CaIr2Al9 [P6/mmm], Cu substituting for Ir, 16.7% Cu by r2SCAN meta-GGA -> a 8.082 Å, unit-cell parameter c 3.943 Å, average distance from the dopant site to its 9 nearest neighbors 2.523 Å, volumetric strain based on volume per atom -0.687 %
Ni3CuO [Pm-3m], Cd substituting for Cu, 1 in 8 by r2SCAN meta-GGA -> a 3.750 Å, average distance from the dopant site to its 12 nearest neighbors 2.703 Å, volumetric strain based on volume per atom 1.275 %
chalcopyrite copper aluminum ditelluride, tantalum on the aluminum site (Ta_Al), 1 in 8 by r2SCAN meta-GGA -> a 6.053 Å, unit-cell parameter c 12.05 Å, average distance from the dopant site to its 4 nearest neighbors 2.714 Å, volumetric strain based on volume per atom 0.753 %
Ge3N4 [I41/amd], Pt substituting for Ge (6-fold site), 1 in 12 by r2SCAN meta-GGA -> a 5.844 Å, unit-cell parameter c 8.257 Å, average distance from the dopant site to its 6 nearest neighbors 2.052 Å, volumetric strain based on volume per atom 1.422 %
MoSeTe [#164] by r2SCAN+rVV10 -> a 3.418 Å, unit-cell parameter c 27.32 Å
ordered Sc3Ga0.5Al0.5 [#38] by r2SCAN meta-GGA -> a 5.010 Å, cell parameter along the b axis 6.283 Å, unit-cell parameter c 10.88 Å, mass density 3.553 g/cm3, mean nearest-neighbour (NN) spacing 3.041 Å, average distance between Al and its 12 nearest neighbours 3.100 Å
Co7Cu3 [#156], lithium on the copper site (Li_Cu) (site 1 of 3), 8.33% Li by r2SCAN meta-GGA -> a 2.477 Å, unit-cell parameter c 20.53 Å, average distance from the dopant site to its 12 nearest neighbors 2.520 Å, volumetric strain based on volume per atom 0.019 %
MgAu6 [#123], silver on the gold site (Ag_Au) (8-fold site), 1 in 24 by r2SCAN meta-GGA -> a 4.006 Å, unit-cell parameter c 8.184 Å, average distance from the dopant site to its 8 nearest neighbors 2.822 Å, volumetric strain based on volume per atom 0.011 %
ordered Rb0.5Li0.5Cl [#63], sulfur on the chlorine site (S_Cl) (4-fold site), 1 in 24 by HSE06 hybrid DFT -> a 4.163 Å, cell parameter along the b axis 14.48 Å, unit-cell parameter c 7.285 Å, average distance from the dopant site to its 2 nearest neighbors 2.477 Å, volumetric strain based on volume per atom 0.545 %
Cd5ZnS4Se2 [#25] by r2SCAN meta-GGA -> a 4.138 Å, cell parameter along the b axis 12.52 Å, unit-cell parameter c 5.892 Å
BaCaCoN2 [C2/m], S substituting for N (5-fold site), 25% S by DFT (PBEsol) -> a 12.57 Å, cell parameter along the b axis 5.006 Å, unit-cell parameter c 8.985 Å, average distance from the dopant site to its 2 nearest neighbors 2.135 Å, volumetric strain based on volume per atom 11.34 %
ilmenite-type MgGeO3 [R-3], Co substituting for Ge, 1 in 14 by r2SCAN meta-GGA -> a 4.950 Å, unit-cell parameter c 13.74 Å, average distance from the dopant site to its 6 nearest neighbors 1.960 Å, volumetric strain based on volume per atom 0.225 %
Cu3AlS4 [#121], chlorine on the sulfur site (Cl_S), 1 in 16 by r2SCAN meta-GGA -> a 5.237 Å, unit-cell parameter c 10.59 Å, average distance from the dopant site to its 4 nearest neighbors 2.567 Å, volumetric strain based on volume per atom 1.371 %
CaFeSn3 [#107] by DFT (PBEsol) -> a 4.718 Å, unit-cell parameter c 10.56 Å, mass density 6.385 g/cm3, mean nearest-neighbour (NN) spacing 2.640 Å, minimum atomic pair distance r_min 2.411 Å
L12 AuCu3 [Pm-3m], Pt substituting for Cu, 1 in 24 by r2SCAN meta-GGA -> a 3.749 Å, average distance from the dopant site to its 12 nearest neighbors 2.687 Å, volumetric strain based on volume per atom 0.973 %
Ir2PtAl3 [P4/mmm] by DFT (PBEsol) -> a 2.892 Å, unit-cell parameter c 9.856 Å, mass density 13.30 g/cm3, mean nearest-neighbour (NN) spacing 2.604 Å, average distance between Al and its 12 nearest neighbours 2.713 Å
Mg2ZnO3 [#164], bismuth on the zinc site (Bi_Zn), 1 in 4 by r2SCAN meta-GGA -> a 3.049 Å, unit-cell parameter c 7.648 Å, average distance from the dopant site to its 6 nearest neighbors 2.348 Å, volumetric strain based on volume per atom 9.005 %
Ca2Pt4ZnSi3 [#115], gallium on the platinum site (Ga_Pt) (site 2 of 3), 1 in 16 by r2SCAN meta-GGA -> a 4.210 Å, unit-cell parameter c 9.969 Å, average distance from the dopant site to its 4 nearest neighbors 2.523 Å, volumetric strain based on volume per atom 0.357 %
Ba2Mg2BiSbH2 [P21/m] by r2SCAN meta-GGA -> a 9.372 Å, cell parameter along the b axis 4.689 Å, unit-cell parameter c 9.548 Å, mass density 5.193 g/cm3, mean nearest-neighbour (NN) spacing 2.792 Å, lattice angle β of the conventional cell 90.00 deg
SrPt4B [#191] by r2SCAN meta-GGA -> a 5.548 Å, unit-cell parameter c 7.526 Å
LaIr2Al2, (100) surface slab, about 8 Å thick (on the ordered crystal's own axes) by DFT (PBEsol) -> a 4.262 Å, cell parameter along the b axis 10.20 Å, mean nearest-neighbour (NN) spacing 2.573 Å, z_max − z_min of the atomic positions 6.791 Å
TaN (tantalum nitride) [#109] by r2SCAN meta-GGA -> a 2.901 Å, unit-cell parameter c 10.24 Å, mass density 15.02 g/cm3, mean nearest-neighbour (NN) spacing 2.215 Å, average distance between Ta and its 6 nearest neighbours 2.228 Å [lab value: TaN (hexagonal): density 14.34 g/cm³ (X-ray)]
SrY2Ag2Al7 [R-3m], Ga substituting for Al (7-fold site), 1 in 28 by r2SCAN meta-GGA -> a 5.611 Å, unit-cell parameter c 26.50 Å, average distance from the dopant site to its 7 nearest neighbors 2.799 Å, volumetric strain based on volume per atom -0.128 %
Hf3Ta2NbC6 [#164], scandium on the hafnium site (Sc_Hf) (site 2 of 2), 1 in 9 by r2SCAN meta-GGA -> a 3.210 Å, unit-cell parameter c 15.80 Å, average distance from the dopant site to its 6 nearest neighbors 2.316 Å, volumetric strain based on volume per atom -0.073 %